DFT results

gas-phase reaction SiF3(OiPr) → SiF2(OiPr) + F by a collision-limit estimate on CCSD(T)//PBE0-D3(BJ) (remark: not checked against measurements) -> log₁₀ of the upper-bound high-pressure-limit rate coefficient in s⁻¹ at 200 °C -58.2, log₁₀ of the upper-bound high-pressure-limit rate coefficient in s⁻¹ at 300 °C -45.0, log₁₀ of the upper-bound high-pressure-limit rate coefficient in s⁻¹ at 400 °C -35.7
Al-N bond breaking by HF2⁻(aq) in AlN modeled as an Al(OH)2(H2O)-NHAl(OH)2(H2O) cluster, 3 additional explicit H₂O, etchant at 1 mol L⁻¹, path starting with binding of the new group at the metal center by ωB97M-V/SMD//B3LYP-D4 (remark: this method missed its lab check; the metal has fewer neighbors than in many solids, so may react far more easily than its film; the metal may hold too few waters; ωB97M-V's barriers on metals are below measured ones; forms with a further bridge, which can be much lower, were left out) -> Gibbs free energy barrier at 25 °C (largest rise from the reactants or any preceding minimum) 42.8 kJ mol⁻¹, decadic logarithm of the Eyring–Polanyi rate per bond in s⁻¹ at 25 °C with etchant at 1 mol dm⁻³ 5.3
NHN(a) → NH(a) + N(a) on the Mo(321) facet by harmonic transition-state theory on rev-vdW-DF2 (remark: this method missed its lab check on barriers) -> log10 of the forward rate constant in s⁻¹ at 200 °C 12.4, log10 of the forward rate constant in s⁻¹ at 300 °C 12.6, log10 of the forward rate constant in s⁻¹ at 400 °C 12.6, log10(k_rev/s⁻¹) at 300 °C, per site at unit coverages -6.8
gas-phase dissociation HfMeF2⁺ → HfMeF⁺ + F by ωB97M-V//ωB97X-D3(BJ) (remark: not checked against measurements) -> E_diss at 0 K 6.48 eV